Simulation summary

LC-ωPBE-D3(BJ)/SMD//B3LYP-D4 predicts that the aqueous cleavage of the Si-O bond of Si(OH)3-OAl(OH)3⁻ (a cluster model of a silicate of Al) by OH⁻ (3 further explicit waters, etchant at 1 mol/L, associative path) (remark: this method missed its lab check; continuum solvation is poor at so high a charge; includes the metal's uptake of water; the metal may hold too few waters; forms with a further bridge, which can be much lower, were left out) has a Gibbs energy of the second intermediate relative to the separated reactants (adduct, 25 °C) of 58.5 kJ/mol and a Gibbs energy of the third transition state relative to the separated reactants (Si-O breaks, 25 °C) of 72.9 kJ/mol. ωB97M-V/SMD//B3LYP-D4 predicts that HF-induced scission of the Ge–O linkage of GeH3-OH in the aqueous phase (3 additional explicit H₂O, etchant at 1 mol L⁻¹, associative reaction path) (remark: this method missed its lab check) has a Gibbs energy of the second intermediate relative to the separated reactants (adduct, 25 °C) of 5.5 kJ/mol and a Gibbs energy of the product complex relative to the separated reactants (25 °C) of 10.7 kJ/mol.